At the r2SCAN level, SnGeSi6 (Cm, no. 8) shows an a of 13.15 Å, a cell length b of 3.962 Å, a c lattice constant of 6.878 Å, a ρ of 3.385 g/cc, an average nearest-neighbor distance of 2.388 Å and a cell angle beta (conventional cell) of 99.95 degrees.

At the mBJ level, Au2ZnGeTe2Se2 (P1, no. 1) shows a calculated E_g^dir of 1.473 eV.